Simulation summary

ordered Ge0.625Si0.375 [No. 8], +2% biaxial strain in (010), no Poisson relaxation; GFN1-xTB (tight binding); calculated VBM–CBM gap 0.3 eV
BaLaCuO4 [No. 107], +2% (001) biaxial strain; MACE-MPA-0 (machine-learned potential); strain-induced change in total energy 4.071 meV/atom; mean in-plane normal stress in the tension-positive convention 1.956 GPa
ZrInSeS [No. 160]; r2SCAN; calculated VBM–CBM gap 0.0 eV
YAgAuIn [I-4m2]; PBEsol; electronic DOS in a window of about ±0.4 eV centered on the Fermi energy 0.371 states/eV per atom; highest phonon frequency at q = 0 for the cell used in the calculation 175.0 cm⁻¹; mixing enthalpy with respect to Fm-3m YAg2In and Fm-3m YAu2In -12.01 meV/atom
HfTiMnAu [No. 99]; HSE06 (remark: without LO-TO splitting); maximum zone-center phonon frequency (no LO-TO splitting) 309 cm⁻¹
NiAs-type ScTe, -2% (11-20) biaxial strain; HSE06 (remark: doubtful); mean Fermi velocity ⟨vF⟩ 4.591 10⁵ m/s
AgLaZnIn2 [No. 107], keeping the MgLaZnIn2 lattice; AM05; electronic DOS in a window of about ±0.2 eV centered on the Fermi energy 0.533 states/eV per atom
KTaF6 [No. 166]; PET-MAD-S 1.6+D3(BJ) (machine-learned potential); polycrystalline shear modulus in the Voigt-Reuss-Hill approximation 9.77 GPa; Hill-averaged Young's modulus 26.07 GPa; total-energy difference E − E_R-3 -31.11 meV/atom; Poisson's ratio (Voigt–Reuss–Hill average) 0.335; longitudinal acoustic velocity (polycrystalline average) 2.912 km/s; transverse sound velocity vt of the polycrystalline aggregate 1.452 km/s
LiRuIn2 [No. 225]; WC; electronic DOS in a window of about ±0.2 eV centered on the Fermi energy 0.496 states/eV per atom; mean Fermi velocity ⟨vF⟩ 6.444 10⁵ m/s
Ta2ZnAl [No. 38], +3% (001) biaxial strain; r2SCAN; electronic DOS in a window of about ±0.2 eV centered on the Fermi energy 0.431 states/eV per atom; mean Fermi velocity ⟨vF⟩ 4.176 10⁵ m/s; strain-induced change in total energy 29.58 meV/atom; mean in-plane normal stress in the tension-positive convention 9.410 GPa
NaZn2AlSe3S [No. 8]; HSE06; bulk elastic modulus 53 GPa
Hf2CSe [No. 166]; r2SCAN; electrical resistivity at 300 K 39 micro-ohm cm
LiYNiSi [No. 216]; PBEsol; lowest ω_opt(Γ) (< 0 if imaginary) 174.6 cm⁻¹
NbCo2Ti [Fm-3m]; r2SCAN (remark: without LO-TO splitting); maximum zone-center phonon frequency (no LO-TO splitting) 260 cm⁻¹
Pb5C2Ge3 [No. 8]; PET-OMat-S (machine-learned potential); mean atomic volume 27 Å³ per atom
Ca2Pt3Si [No. 166]; PBEsol; bulk elastic modulus 138 GPa